GeRh (Pnma, orthorhombic), (001)-oriented surface, 12.9 Å thick layer
functional: WC
remark: doubtful: it includes the strain energy of another functional's geometry
E_surf: 1.72 J m⁻²